Computed values

According to HSE06 on r2SCAN geometries, an In atom (with a share of the trapped electrons; neighbours O at 2.05, 2.18, 2.19 and 2.30 Å; nearest metal In at 2.83 Å; 2.03 Å from the defect) at an O vacancy (charge 0; the missing O was bonded to 3 In; nearest metals In at 1.6 Å, In at 2.0 Å, In at 2.3 Å, In at 3.6 Å and In at 3.6 Å) in amorphous In-Zn-O with In:Zn = 2:1 (remark: such values missed their lab check, which had only other elements; a learned potential made the glass; it may ionize in a larger cell) has a quadrupole coupling C_Q of ¹¹⁵In of -182 MHz and a field-gradient asymmetry η of 0.76.
According to HSE06 on r2SCAN geometries, an In atom (bonded to 5 O; 2.95 Å from the defect) at an O vacancy holding two H (charge +2; as one H on metal and a hydroxyl; the missing O was bonded to 4 In; nearest metals In at 2.0 Å, In at 2.3 Å, In at 2.4 Å, In at 2.7 Å and In at 3.6 Å) in amorphous In-Ga-Zn oxide (In:Ga:Zn = 2:1:1) (remark: such values missed their lab check, which had only other elements; a learned potential made the glass) has a quadrupole coupling C_Q of ¹¹⁵In of 180 MHz.
At the r2SCAN meta-GGA level, an In atom (with a share of the trapped electrons; neighbours O at 2.14, 2.21, 2.24 and 2.36 Å; nearest metal Ga at 2.80 Å; 1.82 Å from the defect) at an O vacancy (charge 0; the missing O was bonded to 1 In, 1 Ga and 1 Zn; nearest metals Ga at 1.6 Å, In at 1.8 Å, Zn at 1.9 Å, Zn at 3.1 Å and Zn at 3.1 Å) in reduced-density amorphous InGaZnO₄ (ρ = 5.53 g cm⁻³) (remark: such values missed their lab check, which had only other elements; a learned potential made the glass; includes a lasting rearrangement of the glass) shows a quadrupole coupling C_Q of ¹¹⁵In of -190 MHz and a field-gradient asymmetry η of 0.42.
According to LAK on r2SCAN geometries, an In atom (neighbours O at 2.06, 2.12, 2.15 and 2.17 Å; H at 1.82 Å; nearest metal Zn at 2.95 Å; 1.82 Å from the defect) at interstitial H (charge -1; as H on metal; nearest metals In at 1.8 Å, Ga at 2.7 Å, Ga at 2.7 Å, Zn at 2.8 Å and Zn at 2.9 Å) in amorphous InGaZnO_x (In/Ga/Zn molar ratio 1/3/2) (remark: such values missed their lab check, which had only other elements; a learned potential made the glass; usually not the lowest form at this charge) has a quadrupole coupling C_Q of ¹¹⁵In of -256 MHz and a field-gradient asymmetry η of 0.38.
At the LAK on r2SCAN geometries level, an In atom (bonded to 5 O at 2.03 to 2.20 Å) in amorphous InGaZnO_x (In/Ga/Zn molar ratio 10/1/1) (defect-free, quenched sample 4) (remark: such values missed their lab check, which had only other elements; a learned potential made the glass) shows a quadrupole coupling C_Q of ¹¹⁵In of -188 MHz.
According to HSE06 on r2SCAN geometries, an In atom (neighbours O at 2.08, 2.13, 2.17 and 2.24 Å; H at 1.89 Å; nearest metal In at 3.17 Å; 1.88 Å from the defect) at an O vacancy holding one H (charge +1; as H on metal; the missing O was bonded to 3 In; nearest metals In at 1.9 Å, In at 2.0 Å, In at 2.9 Å, In at 3.6 Å and In at 3.7 Å) in non-crystalline In₂O₃ (remark: such values missed their lab check, which had only other elements; a learned potential made the glass) has a quadrupole coupling C_Q of ¹¹⁵In of -68 MHz and a field-gradient asymmetry η of 0.33.
According to LAK on r2SCAN geometries, an In atom (with a share of the trapped electrons; neighbours O at 2.17, 2.18, 2.24, 2.34 and 2.48 Å; nearest metal In at 2.77 Å; 2.74 Å from the defect) at interstitial H (charge -1; as a hydroxyl; nearest metals Ga at 2.4 Å, Ga at 2.7 Å, In at 2.7 Å, Ga at 2.9 Å and Ga at 3.6 Å) in amorphous In-Ga-O with In:Ga = 1:5 (remark: such values missed their lab check, which had only other elements; a learned potential made the glass; metals trap two of the electrons, and in HSE06 such forms are almost never as stable as charge +1; includes a lasting rearrangement of the glass) has a quadrupole coupling C_Q of ¹¹⁵In of -311 MHz and a field-gradient asymmetry η of 0.44.
At the r2SCAN with semicore states level, an In atom (bonded to 5 O at 2.11 to 2.19 Å) in amorphous In-Ga-Zn oxide (In:Ga:Zn = 4:2:3) (defect-free, quenched sample 5) (remark: such values missed their lab check, which had only other elements; a learned potential made the glass) shows a quadrupole coupling C_Q of ¹¹⁵In of 223 MHz.
At the HSE06 on r2SCAN geometries level, an In atom (bonded to 5 O at 2.04 to 2.33 Å) in amorphous InGaZnO_x (In/Ga/Zn molar ratio 3/1/2) (defect-free, quenched sample 3) (remark: such values missed their lab check, which had only other elements; a learned potential made the glass) shows a quadrupole coupling C_Q of ¹¹⁵In of -312 MHz.
According to r2SCAN meta-GGA, an In atom (bonded to 5 O; 3.53 Å from the defect) at interstitial H (charge -1; as a hydroxyl; nearest metals In at 2.6 Å, In at 2.6 Å, Zn at 2.7 Å, In at 2.8 Å and In at 2.8 Å) in amorphous In-Ga-Zn oxide (In:Ga:Zn = 4:1:1) (remark: such values missed their lab check, which had only other elements; a learned potential made the glass; metals trap two of the electrons, and in HSE06 such forms are almost never as stable as charge +1) has a quadrupole coupling C_Q of ¹¹⁵In of 163 MHz and a field-gradient asymmetry η of 0.55.
At the r2SCAN meta-GGA level, an In atom (bonded to 5 O; 3.94 Å from the defect) at an O vacancy holding two H (charge +2; as one H on metal and a hydroxyl; the missing O was bonded to 4 In; nearest metals In at 2.0 Å, In at 2.1 Å, In at 2.4 Å, In at 2.6 Å and In at 3.5 Å) in amorphous In-Zn-O with In:Zn = 1:1 (remark: such values missed their lab check, which had only other elements; a learned potential made the glass) shows a quadrupole coupling C_Q of ¹¹⁵In of -389 MHz and a field-gradient asymmetry η of 0.69.
According to r2SCAN meta-GGA, an In atom (bonded to 6 O; 3.05 Å from the defect) at interstitial H (charge +1; as a hydroxyl; nearest metals Ga at 2.3 Å, In at 2.6 Å, In at 2.8 Å, In at 3.0 Å and In at 3.0 Å) in amorphous In-Ga-O with In:Ga = 3:1 (remark: such values missed their lab check, which had only other elements; a learned potential made the glass) has a quadrupole coupling C_Q of ¹¹⁵In of -378 MHz and a field-gradient asymmetry η of 0.11.